[DFT-PBEsol] C54 TiSi2 [Fddd]: distance from silicon to the furthest atom in its first coordination sphere = 2.768 Å